Calculated properties

With r2SCAN+rVV10 shifted to the HSE06 gap, we obtain for Rb2PbCl2F4 (I4/mmm) a refractive index perpendicular to the c axis at 589 nm of 1.51 and a n (E ∥ c, λ = 589 nm) of 1.64.